Q: What does HSE06 hybrid DFT give for RbKHgSb (space group P-3m1)?
A: The density of states within about 0.2 eV of the Fermi level is 0.395 states/eV per atom.

Q: What does DFT-LDA give for Mg2CdZnSe4 (space group I-42m)?
A: The electron effective mass is 0.13 electron masses.

Task: estimate the PET-OMat-S (machine-learned potential) result for Sn7Se6Te (space group C2/m).
Answer: lowest optical phonon at the zone centre (negative if imaginary) -36.90 cm⁻¹

Task: estimate the r2SCAN+rVV10 result for CrIrTe (space group Cmcm) (at 6 GPa).
Answer: density of states within about 0.2 eV of the Fermi level 0.376 states/eV per atom

Task: estimate the G0W0+BSE result for HgI (space group I4/mmm).
Answer: refractive index at 589 nm with excitons 3.010

Task: estimate the DFT (PBEsol) result for TiP (space group Fm-3m).
Answer: bulk modulus 149 GPa

Task: estimate the r2SCAN meta-GGA result for CsTlCu2I4 (space group I222).
Answer: volume 42.1 Å³ per atom

Task: estimate the rev-vdW-DF2 result for Mo3C2 (space group Cmcm).
Answer: density of states within about 0.2 eV of the Fermi level 0.419 states/eV per atom

Task: estimate the HSE06 hybrid DFT result for HfTi3Si2C6 (space group P3m1) (remark: doubtful: it includes the strain energy of another functional's geometry).
Answer: formation energy -0.20 eV per atom

Q: What does HISS+SOC give for CaCo2Pb2 (space group I4/mmm)?
A: The computed band gap is 0.00 eV.

Task: estimate the HSE06+D3(BJ) result for Na2H11PO8 (space group Pmn21) (uniaxial strain ε = -1.5% along [100]).
Answer: computed band gap 7.25 eV

Task: estimate the DFT (PBEsol) result for Sc2CrAuC (space group Cmmm) (parallel (FM) spin order).
Answer: volume 15.3 Å³ per atom

Q: What does r2SCAN+D3(BJ) give for C3H6N6O5 (space group P21/c) (remark: without LO-TO splitting)?
A: The highest zone-center phonon is 3621 cm⁻¹.

Task: estimate the HSE06 hybrid DFT result for MgMnRh2 (space group R-3m).
Answer: formation energy -0.60 eV per atom

Task: estimate the DFT-LDA result for Hf2NiCu3AlGa (space group P3m1) (under an applied pressure of 2.5 GPa).
Answer: density of states within about 0.4 eV of the Fermi level 0.426 states/eV per atom

Q: What does HSE06+D3 give for C7Cl5N (space group Pc)?
A: The density is 1.786 g/cm³, the mean distance to the nearest neighbour is 1.458 Å, the lattice constant a is 3.969 Å, the lattice constant b is 7.907 Å, the lattice constant c is 16.66 Å and the β of the conventional cell is 101.7 °.

Q: What does DFT-LDA give for Ca2Ge4Se3S3 (space group P2/m)?
A: The transverse speed of sound in a polycrystal is 3.194 km/s and the elastic Debye temperature is 379.7 K.

Task: estimate the PET-MAD-S 1.6 (machine-learned potential) result for InGa4P2As3 (space group Imm2).
Answer: volume 22.7 Å³ per atom

Q: What does EAM (force field) give for FePd5 (space group P4/mmm)?
A: The volume is 14.2 Å³ per atom.

Task: estimate the WC result for TiNiSi2 (space group P4/mmm).
Answer: density of states within about 0.2 eV of the Fermi level 0.485 states/eV per atom and mean Fermi velocity 4.142 10⁵ m/s

Task: estimate the PBEsol+SOC result for UAs2 (space group Pnma).
Answer: density of states within about 0.4 eV of the Fermi level 1.657 states/eV per atom, largest spin moment on one atom 1.486 μB and largest orbital moment on one atom, in size 1.821 μB
Measurements on UAs2 (P4/nmm) find an ordered moment of 1.6 μB (for U, 4.2 K).

Task: estimate the WC result for CdSnO2 (space group I-42d) (same cell size and shape as CdZnO2).
Answer: density of states within about 0.2 eV of the Fermi level 0.275 states/eV per atom

Task: estimate the MACE-MPA-0 (machine-learned potential) result for Zn4Sn2SeTe5 (space group P3m1).
Answer: volume 25.9 Å³ per atom

Q: What does HSE06 hybrid DFT give for HgAl2Po4 (space group I-4) (+2% biaxial strain parallel to (001))?
A: The strain normal to the (001) plane is -2.286 %.